Calculated properties

formula; space group; case; functional; remark; defect formation energy [eV]
rhombohedral Y3Pd4; R-3, #148; neutral yttrium on the palladium site (YPd) (site 2 of 3), 28-atom cell, Pd-rich growth conditions; SevenNet-l3i5 (machine-learned potential); -; 3.2
tetragonal Mg2CdZnO4; P4/mmm, #123; neutral oxygen vacancy (VO) (next to 4 Mg and 2 Zn), 32-atom cell, chemical potentials of the pure elements; SevenNet-l3i5+D3(BJ) (machine-learned potential); -; 5.8
tetragonal TiNbC2; P4/mmm, #123; neutral carbon vacancy (VC) (next to 4 Nb and 2 Ti), 32-atom cell, chemical potentials of the pure elements; PET-OMat-S (machine-learned potential); -; 0.3
cinnabar HgTe; -; neutral mercury self-interstitial (Hg_i), in-plane strain: +2.25% biaxial, plane: (0001), cell size: 24 atoms, μ_Te at the Te-rich limit; DFT-PBEsol; doubtful; 1.2
rhombohedral InGa2AlSb4; R3m, #160; neutral antimony self-interstitial (Sb_i), 32-atom cell, chemical potentials of the pure elements; PET-MAD-S 1.6 (machine-learned potential); -; 3.0
monoclinic Y2TaNbO8; C2, #5; neutral oxygen vacancy (VO) (site 3 of 4), 24-atom cell, chemical potentials of the pure elements; DFT-PBEsol; -; 6.4
monoclinic Mo4Se4TeS3; Cm, #8; neutral selenium on the sulfur site (SeS) (site 3 of 3), 24-atom cell, chemical potentials of the pure elements; DFT (LDA); doubtful: it includes the strain energy of another functional's geometry; 0.8
orthorhombic MoCr2Si6; C222, #21; neutral chromium vacancy (VCr), 36-atom cell, chemical potentials of the pure elements; DFT-PBEsol; -; 2.9
ZrAl3-type Pd3Tl; I4/mmm, #139; neutral thallium on the palladium site (TlPd) (site 3 of 3), 32-atom cell, Pd-rich growth conditions; DFT-r2SCAN; -; 1.5
trigonal GaAlNAs; P3m1, #156; neutral nitrogen vacancy (VN) (next to 1 Al), 36-atom cell, chemical potentials of the pure elements; optB88-vdW; doubtful: it includes the strain energy of another functional's geometry; 2.2
HfTi2TaSi8; Pm; neutral Si vacancy (site 2 of 8), 24-atom cell, from the pure elements; DFT-r2SCAN; -; 0.1
cubic KSb2; Fd-3m, #227; neutral potassium vacancy (VK), 24-atom cell, K-rich growth conditions; DFT (LDA); doubtful: it includes the strain energy of another functional's geometry; 2.2
trigonal WMoS2Te2; P3m1, #156; neutral tungsten vacancy (VW), 24-atom cell, chemical potentials of the pure elements; PBE+D3(BJ); -; 3.5
3C-SiC; F-43m; neutral Si vacancy, 54-atom cell, C-rich; DFT-r2SCAN; doubtful: it includes the strain energy of another functional's geometry; 7.1
orthorhombic HfTi3O8; C222, #21; neutral oxygen vacancy (VO) (site 2 of 3), 36-atom cell, chemical potentials of the pure elements; optB88-vdW; doubtful: it includes the strain energy of another functional's geometry; 5.5
willemite-II Si3N4; -; neutral nitrogen vacancy (VN), 28-atom cell, N-rich growth conditions; DFT-r2SCAN; doubtful: it includes the strain energy of another functional's geometry; 5.9